Simulation summary

Task: estimate the GGA-PBEsol result for YMn2Al2 (I4/mmm) (remark: not the ground state).
Answer: E_f -0.08 eV per atom

Q: What does r²SCAN give for CaAu2SiS4 (I222)?
A: The E_f is -0.90 eV per atom.

Q: What does r²SCAN give for Pb3MnBi2O9 (No. 164)?
A: The E_f is -1.21 eV per atom.

Task: estimate the DFT-LDA result for Ti2Ni6B (Fm-3m) (remark: doubtful: it includes the strain energy of another functional's geometry).
Answer: E_f -0.38 eV per atom

Task: estimate the PET-MAD-S 1.6 (machine-learned potential) result for Ir4Zn3In3 (No. 10).
Answer: E_f -0.12 eV per atom

Task: estimate the TM result for TiSn2S4Se2 (No. 164) (remark: doubtful: it includes the strain energy of another functional's geometry).
Answer: E_f -0.77 eV per atom

Q: What does RPA@r²SCAN give for Sc2C (P-3m1)?
A: The E_f is -0.52 eV per atom.

Q: What does SCAN+rVV10 give for Mg4IrPtAl2 (No. 187)?
A: The E_f is -0.76 eV per atom.